{"formula": "trigonal Hf₂ZrC₃", "sg": "P3̄m1", "case": "Zr-site Ti, 1 out of 4", "xc": "GGA-PBE", "mean density of states in a window of roughly ±0.4 eV centred on E_F [states/eV per atom]": 0.149}
{"formula": "monoclinic InNbSe₂Te₂", "sg": "P2/m", "case": "Te-site Cl, 1 out of 8", "xc": "PET-MAD-S 1.6 (machine-learned potential)", "remark": "doubtful: it includes the strain energy of another functional's geometry", "substitution energy [eV]": -2.01}
{"formula": "h-gallium monotelluride", "case": "sheet, 1-layer slab", "xc": "PBE+D3(BJ)", "cleavage energy E_cl [J m⁻²]": 0.31}
{"formula": "orthorhombic Cu₃BrI₂(100)", "sg": "Imm2", "case": "4.2 Å slab", "xc": "PW91", "ionization potential (IP) [eV]": 4.00}
{"formula": "orthorhombic ZrTi₂N₃(001)", "sg": "Immm", "case": "9.3 Å slab", "xc": "r²SCAN", "density of states at the Fermi level [states/eV per atom]": 0.328}
{"formula": "trigonal NbMoS₂Se₂", "sg": "P3m1", "case": "neutral Se vacancy defect (next to 3 Nb), supercell size: 24 atoms, reference: pure elements", "xc": "r2SCAN+D3(BJ)", "formation enthalpy [eV]": 2.19}
{"formula": "rhombohedral ordered Cs₀.₅Rb₀.₅H(112̄0)", "sg": "R3̄m", "case": "10.7 Å slab", "xc": "RPBE", "remark": "doubtful: it includes the strain energy of another functional's geometry", "surface energy per unit area [J m⁻²]": 0.16}
{"formula": "SnPtS₂Se₂", "case": "sheet", "xc": "HSEsol", "ionization potential (IP) [eV]": 6.05}
{"formula": "tetragonal ordered Sn₀.₂₅Ge₀.₇₅", "sg": "P4̄m2", "xc": "rev-vdW-DF2", "mean density of states in a window of roughly ±0.4 eV centred on E_F [states/eV per atom]": 0.071}
{"formula": "moissanite-6H (carborundum)", "case": "C-site As (site 1 of 3), 1 out of 24", "xc": "GGA-PBE", "remark": "doubtful: it includes the strain energy of another functional's geometry", "substitution energy [eV]": 4.21}
{"formula": "IrCo3", "sg": "Cmc21", "xc": "GGA-PBE", "total magnetic moment per atom [Bohr magnetons per atom]": 1.32}
{"formula": "Mg2SnGeO6", "sg": "R3", "case": "neutral Sn vacancy, 40-atom cell", "xc": "r²SCAN", "total spin magnetic moment of the cell [μ_B]": 4, "highest spin magnetic moment among all atomic sites [μ_B]": 0.622}
{"formula": "monoclinic HfSi₂N₄", "sg": "P2₁/m", "xc": "MACE-MPA-0 (machine-learned potential)", "mean atomic volume [Å^3/atom]": 12.3}
{"formula": "gallium mononitride(101̄0)", "case": "11.0 Å slab", "xc": "r²SCAN", "calculated electronic band gap [eV]": 2.12, "observed": "bulk GaN (2H, P63mc): band gap 3.5 eV (2 K, gap at Gamma)"}
{"formula": "orthorhombic PtNiSi₂(010)", "sg": "Pmc2₁", "case": "11.7 Å slab", "xc": "DFT-LDA", "calculated electronic band gap [eV]": 0.00}
{"formula": "tetragonal PbB₂C₂", "sg": "I4/mcm", "xc": "GGA-PBEsol", "remark": "doubtful", "G_H [GPa]": 56.13, "polycrystalline Young's modulus (Hill) [GPa]": 146.2, "elastic stiffness constant C11 [GPa]": 304.6, "elastic stiffness constant C12 [GPa]": 195.8, "elastic stiffness constant C13 [GPa]": 47.59, "elastic stiffness constant C33 [GPa]": 119.5}